DFT results

## clean W(110) surface, inhibitor layer of hexamethyldisilazane (bound by SiMe3(NHSiMe3) → Si2C6H18N* + ½ H2), 1.48 nm² cell
rev-vdW-DF2//r²SCAN+rVV10 results
remark: r2SCAN+rVV10 missed its lab check on layers' densities and losses
reaction energy per newly adsorbed molecule as the surface density rises from 0 to 0.7 molecules/nm²: -1.32 eV
reaction energy per newly adsorbed molecule as the surface density rises from 0.7 to 1.3 molecules/nm²: -1.18 eV